HfMgF₆ in P312 by PBE0 -> calculated lowest direct bandgap 10.80 eV, mass per unit volume 4.86 g/cm^3, formation energy with respect to competing phases 40 meV/atom
Mo₃WO₈ in P1 by r²SCAN -> net spin moment 0.00 μB per atom